First-principles data

At the r²SCAN+rVV10 on r²SCAN geometries level, (111) cleavage with Ru replacing Cu atoms at the fracture plane in copper in Fm-3m (4.52 Ru atoms/nm² (1 per 4 primitive surface cells), charge-neutral supercell, cleaved between atomic layers 2.06 Å apart) (remark: not checked against measurements) shows a W_sep(with Ru) − W_sep(pure) per Ru atom for rigid cleavage of 0.35 eV, a σ_max of the rigid traction–separation curve (estimated at the r²SCAN peak position) of 26.7 GPa and a relative change in cohesive strength vs. the pure crystal (estimated at the r2SCAN peak-stress separation) of 11.2 %.
At the RPBE on rescaled PBEsol geometries level, (0001) cleavage with Ru replacing Co atoms at the fracture plane in cobalt in P6₃/mmc (4.78 Ru atoms/nm² (1 per 4 primitive surface cells), charge-neutral supercell, cleaved between atomic layers 1.98 Å apart) (remark: not checked against measurements) shows a W_sep(with Ru) − W_sep(pure) per Ru atom for rigid cleavage of -0.14 eV, a critical cleavage stress σ_c for rigid separation, estimated at the PBEsol peak-stress opening of 28.4 GPa and a relative shift of the maximum traction from the pure-crystal value, estimated at the opening of maximum traction in PBEsol of -1.8 %.